Computed values

TiWRuCu (P4mm) / PET-OMAD-S (machine-learned potential) / shear modulus (Hill average): 75.47 GPa / Young's modulus (Hill average): 202.3 GPa / elastic constant C11: 265.5 GPa / elastic constant C12: 215.0 GPa / elastic constant C13: 168.5 GPa / elastic constant C33: 268.7 GPa
HfTiC (#160) / DFT (PBEsol) / bulk modulus: 143 GPa
ZrTaNb₂N₄ (#99) / PET-OMat-S (machine-learned potential) (remark: without LO-TO splitting) / highest zone-center phonon: 572 cm-1
TiAgCuAl (#99) / MACE-MPA-0 (machine-learned potential) (remark: without LO-TO splitting) / highest zone-center phonon: 296 cm-1